First-principles data

| crystal | space group | method | result |
|---|---|---|---|
| Sc8Co2Al | C2/m | r2SCAN | highest spin moment in any atom-centred sphere 0.74 μB |
| ZnMoF6 | R-3 | r2SCAN+U | band gap pressure coefficient -10.0 meV/GPa; calculated ∂Eg/∂(ln V) 0.23 eV; calculated change in the smallest direct energy gap per unit volumetric strain 0.44 eV; d ln μ/d ln V of the magnetic moment μ 0.00; hydrostatic bulk modulus 23.4 GPa |
| AcAsO | Cmcm, #63 | r2SCAN | unscreened intraband plasma energy 3.45 eV; smallest principal value of unscreened ħω_p 0.31 eV; lowest bulk plasmon energy 2.09 eV; transparency window width above the plasmon energy 0.54 eV; solar absorptivity of the opaque material 65 %; light transmittance τv of a 10 nm layer 89 % |
| Sc-Mg-Ag compound Sc4MgAg | P4/mmm, #123 | r2SCAN | magnetic moment per atom 0.45 μ_B/atom |
| V3PtC (vanadium platinum carbide) | Pm-3m, #221 | r2SCAN | lightness (L*) 78; CIELAB a* 5; CIE b* -2; C*ab 6 |
| Ti-Fe-Ga compound TiFe6Ga | P4/mmm, #123 | r2SCAN | average QTAIM charge of Ti 1.24 e; average QTAIM charge of Fe -0.19 e; average QTAIM charge of Ga -0.10 e |
| KAgSeCl6 | P312, #149 | r2SCAN+rVV10 | E_f -0.91 eV/atom |
| NaMgGaF6 (sodium magnesium gallium fluoride) | P-31c, #163 | r2SCAN | magnitude of the Mg quadrupole coupling constant 3.30 MHz; highest zero-field quadrupole resonance frequency of the Mg nuclei 0.990 MHz; principal component of the electric field gradient at the gallium site 1.61 ×10²¹ V/m²; (Vxx − Vyy)/Vzz at the Ga site 0.00; magnitude of the Ga quadrupole coupling constant 6.67 MHz; highest zero-field quadrupole resonance frequency of the Ga nuclei 3.33 MHz |